Calculated properties

At the PET-OMat-S+D3(BJ) (machine-learned potential) level, ordered Ba₀.₂₅Ca₀.₇₅O (P6₃/mmc, #194) (remark: doubtful: the cell and its end members may not have kept one structure) shows an energy of mixing ΔE_mix (reference states: BaO and CaO, both in space group P63/mmc) of 168.3 meV per atom.